DFT results

wurtzite ZnO with Al on 12.5% of the cation sites and compensating vacancies on 6.25% of the cation sites, stress-free, one quasi-random Zn39Al6O48 cell | r²SCAN+rVV10 | mean internal coordinate u 0.3825
wurtzite Al₀.₆₇Sc₀.₃₃N alloyed with Ca and Hf at 8.33% and 8.33% of the cation sites, respectively, relaxed lattice parameters and positions (zero stress), one Al₂₄Sc₁₆Hf₄Ca₄N₄₈ SQS, no configurational averaging | r²SCAN+rVV10 | mean internal coordinate u 0.4094